Calculated properties

crystal, symmetry, case, functional, result
LaNiCuSi, P63mc, -, r²SCAN, "ρab (phonon-limited, 300 K) 30.90 μΩ cm; c-axis ρe-ph at 300 K 72.36 μΩ cm; electron-phonon coupling parameter 0.679; electronic mean free path ℓ at 300 K 4.054 nm"
TiRh2Zn, Fm-3m, -, r²SCAN, electron-phonon coupling parameter 0.067; electronic mean free path ℓ at 300 K 37.34 nm
SnSi3, P2/m, -, r²SCAN, average Sn-site bond length (4 nearest neighbors) 2.578 Å
cubic Ba₄Zr₃PbO₁₂, Im-3m, under uniaxial strain of -1.6% in the [111] direction, r²SCAN, minimum optical phonon frequency ω_min at the Γ point (imaginary modes negative) 45.51 1/cm